| Formula | System | Method | Remark | Result |
|---|---|---|---|---|
| amorphous Si3N4 with 4.3 NH2 and 4.3 NH per nm² | reaction N-H* + CoCp2 → N-Co(C5H5)* + CpH (CoCp2 = bis(cyclopentadienyl)cobalt), 1.16 nm² cell, gas at 10 Pa | transition-state theory on optB88-vdW//r²SCAN+rVV10 | r2SCAN+rVV10 missed its lab check on sticking probabilities; a lower path may exist; a spin crossing wasn't calculated; its edge-sharing tetrahedra may be unusually reactive; its electronic state is in doubt; one patch of a glass that a learned potential made; the slab has a lower form | log10 of the site-normalised net rate (s⁻¹) at 150 °C, parallel reactions not considered -11.1; log10 of the site-normalised net rate (s⁻¹) at 250 °C, parallel reactions not considered -9.5; log10 of the site-normalised net rate (s⁻¹) at 350 °C, parallel reactions not considered -7.3; log10 of the site-normalised net rate (s⁻¹) at 450 °C, parallel reactions not considered -5.8 |
| a-Al2O3 with an OH site density of 7.2 sites/nm² | reaction O-H* + MoCp2H2 → O-MoH2(C5H5)* + CpH (MoCp2H2 = bis(cyclopentadienyl)dihydridomolybdenum) at a full inhibitor layer of aniline (bound by aniline + OH* → C6H6N* + H2O; 4.5 per nm²), less one molecule per cell,, 1.11 nm² supercell, gas pressure 10 Pa | transition-state theory on optB88-vdW//r²SCAN+rVV10 | not checked against measurements; from a constrained structure, not a true saddle; one patch of a glass that a learned potential made; the final products' energy is unknown; the slab has a lower form; with estimated vibrations | log10 of the site-normalised net rate (s⁻¹) at 150 °C, parallel reactions not considered -62.8; log10 of the site-normalised net rate (s⁻¹) at 250 °C, parallel reactions not considered -51.0; log10 of the site-normalised net rate (s⁻¹) at 350 °C, parallel reactions not considered -42.9 |
| a-SiO2 with an OH site density of 4.1 sites/nm² | reaction O-H* + HfCpCl3 → O-HfCl3* + CpH (HfCpCl3 = trichloro(cyclopentadienyl)hafnium) at a full inhibitor layer of bis(dimethylamino)dimethylsilane (bound by SiMe2(NMe2)2 + H* → SiC4H12N* + C2H7N; 2.1 per nm²), 1.45 nm² supercell, gas pressure 10 Pa | transition-state theory on rev-vdW-DF2//r²SCAN+rVV10 | not checked against measurements; an unconfirmed saddle; one patch of a glass that a learned potential made; the separated products may be too high; the slab has a lower form; with estimated vibrations | log10 of the site-normalised net rate (s⁻¹) at 150 °C, parallel reactions not considered -20.0; log10 of the site-normalised net rate (s⁻¹) at 250 °C, parallel reactions not considered -16.7; log10 of the site-normalised net rate (s⁻¹) at 350 °C, parallel reactions not considered -14.4 |
| a-HfO2 with an OH site density of 6.7 sites/nm² | reaction C3H9OSi* + H2O → C3H10OSi + OH* at a full inhibitor layer of (dimethylamino)trimethylsilane (bound by SiMe3(NMe2) + H* → SiC3H9* + C2H7N; 2.5 per nm²), 1.19 nm² supercell, gas pressure 10 Pa | transition-state theory on rev-vdW-DF2//r²SCAN+rVV10 | r2SCAN+rVV10 missed its lab check on layers' densities and losses; one patch of a glass that a learned potential made | log10 of the site-normalised net rate (s⁻¹) at 150 °C, parallel reactions not considered -0.9; log10 of the site-normalised net rate (s⁻¹) at 250 °C, parallel reactions not considered -0.7; log10 of the site-normalised net rate (s⁻¹) at 350 °C, parallel reactions not considered -0.5; log10 of the site-normalised net rate (s⁻¹) at 450 °C, parallel reactions not considered -0.3 |
| clean tungsten (110) surface | reaction Ta(NMe2)5 → Ta(NMe2)4* + NMe2* (Ta(NMe2)5 = pentakis(dimethylamido)tantalum), 1.13 nm² supercell, gas pressure 10 Pa | transition-state theory on rev-vdW-DF2//r²SCAN+rVV10 | this method missed its lab check on sticking probabilities; the adsorbed molecule has a nearly broken bond | log10 of the site-normalised net rate (s⁻¹) at 150 °C, parallel reactions not considered 4.1; log10 of the site-normalised net rate (s⁻¹) at 250 °C, parallel reactions not considered 4.1; log10 of the site-normalised net rate (s⁻¹) at 350 °C, parallel reactions not considered 4.0; log10 of the site-normalised net rate (s⁻¹) at 450 °C, parallel reactions not considered 4.0 |
| clean TiN(100) surface | reaction [CH3O]* + Mo(NtBu)2(NMe2)2 → NMe2* + [CH3O]Mo(NtBu)2(NMe2) (Mo(NtBu)2(NMe2)2 = bis(tert-butylimido)bis(dimethylamido)molybdenum) at a full inhibitor layer of trimethoxy(propyl)silane (bound by Si(nPr)(OMe)3 → SiC5H13O2* + CH3O*; 1.7 per nm²), less one molecule per cell,, 1.78 nm² supercell, gas pressure 10 Pa | transition-state theory on r²SCAN+rVV10 | not checked against measurements; from a constrained structure, not a true saddle; in the adsorbed product the ligand only bridges to the surface; the constraint may raise the top; the products lie above the transition state; the separated products may be too high; with estimated vibrations | log10 of the site-normalised net rate (s⁻¹) at 150 °C, parallel reactions not considered -7.0; log10 of the site-normalised net rate (s⁻¹) at 250 °C, parallel reactions not considered -7.1; log10 of the site-normalised net rate (s⁻¹) at 350 °C, parallel reactions not considered -7.1 |
| clean ruthenium (0001) surface | reaction Hf(NMe2)4 → Hf(NMe2)3* + NMe2* (Hf(NMe2)4 = tetrakis(dimethylamido)hafnium) at a full inhibitor layer of 1-hexyne (bound by BuCCH → C6H9* + ½ H2; 6.3 per nm²), 1.57 nm² supercell, gas pressure 10 Pa | transition-state theory on rev-vdW-DF2//r²SCAN+rVV10 | not checked against measurements; a structure isn't fully relaxed; a surface atom is drawn up, over an unknown barrier; from a constrained structure, not a true saddle; the final products' energy is unknown; with estimated vibrations | log10 of the site-normalised net rate (s⁻¹) at 150 °C, parallel reactions not considered -103.2; log10 of the site-normalised net rate (s⁻¹) at 250 °C, parallel reactions not considered -84.8; log10 of the site-normalised net rate (s⁻¹) at 350 °C, parallel reactions not considered -72.2 |